| Formula | Space group | Theory | Enthalpy of formation [eV atom⁻¹] |
|---|---|---|---|
| NaTl-type LiZn | Fd$\bar{3}$m | DFT (r2SCAN) | -0.21 |
| BS (boron monosulfide) | P2/m | optB86b-vdW | -0.43 |
| RaSiO$_{3}$ | C2/c | DFT (r2SCAN) | -3.17 |
| Zr$_{4}$O$_{5}$N$_{2}$ | P1 | DFT (r2SCAN) | -3.08 |
| DyZrHg$_{2}$ | Fm$\bar{3}$m | DFT (r2SCAN) | -0.35 |
| LaPdAuO4 | C2/c | DFT (r2SCAN) | -1.66 |
| Li$_{2}$AcAlS$_{4}$ | Ama2 | DFT (r2SCAN) | -1.79 |
| NaMgPO$_{4}$ (sodium magnesium orthophosphate) | P6$_{3}$ | DFT (PBEsol) | -2.51 |
| ordered Ba$_{2.5}$Sr$_{0.5}$TeO$_{6}$ | P$\bar{1}$ | r2SCAN+rVV10 | -2.59 |
| LiZr$_{2}$Rh$_{2}$AgSn$_{2}$ | R3m | r2SCAN+rVV10 | -0.65 |
| NiCoO$_{3}$ | P$\bar{1}$ | r2SCAN+U | -1.04 |
| CsK2TaTe4 | Pnma | r2SCAN+rVV10 | -0.98 |
| HfAlB$_{4}$ | P6/mmm | DFT (r2SCAN) | -0.49 |
| ordered K$_{0.5}$Na$_{0.5}$Cu$_{3}$S$_{2}$ | C2/m | r2SCAN+rVV10 | -0.54 |
| CsAgCdTeSe | Pnma | HSE06+D3 | -0.75 |
| ZrIrSb | F-43m | HSEsol | -1.22 |
| Rb$_{6}$Si$_{8}$O$_{19}$ | C2 | DFT (r2SCAN) | -2.68 |
| Sc$_{8}$O$_{5}$N | Pmmm | DFT (r2SCAN) | -2.57 |
| Mn$_{2}$RhO$_{6}$ | P4$_{2}$/mnm | r2SCAN+U | -1.55 |
| AgRh$_{2}$Ir$_{3}$Sb$_{4}$Te$_{2}$Se$_{6}$ | P$\bar{3}$ | r2SCAN+rVV10 | -0.45 |
| PtAl$_{2}$V$_{2}$Te$_{7}$ | P$\bar{3}$m1 | r2SCAN+rVV10 | -0.50 |
| Ba2Zn2TiN4 | P42/mcm | r2SCAN+rVV10 | -0.83 |
| HgSiN | P$\bar{3}$m1 | r2SCAN+rVV10 | -0.50 |
| TlFeO2 | R3m | r2SCAN+U | -1.19 |